When an O atom (bonded to 2 In and 1 Zn; 3.21 Å from the defect) at an O vacancy holding one H (charge +1; as H on metal; the missing O was bonded to 3 In and 1 Zn; nearest metals Zn at 1.8 Å, In at 2.1 Å, In at 2.3 Å, In at 2.6 Å and In at 3.4 Å) in amorphous In-Zn oxide (In:Zn = 2:1) is calculated with r2SCAN (remark: not checked against measurements; a learned potential made the glass; without the cell's charged background, about 0.2 eV higher per unit of positive charge; with the core hole its sign may differ), the initial-state O 1s core-level binding energy shift relative to the O average in the defect-free film is -0.20 eV and the ΔE_B(O 1s, initial state) with respect to the same site in the defect-free cell is 0.15 eV.
When an N atom (bonded to 2 C, and to Ge of the surface) of intact adsorbed pyridine on clean (100) surface of germanium with p(2×2) ordering of buckled dimers (coverage 0.78 per nm²) is calculated with r2SCAN ΔSCF on r2SCAN+rVV10 geometries (remark: not checked against measurements), the initial-state part of the N 1s shift (relative to N bonded to 2 C in gaseous pyridine) is 3.12 eV.